Compound; Symmetry; Method; Enthalpy of formation [eV/atom]
NaTi2N3; #36; r2SCAN+rVV10; -1.45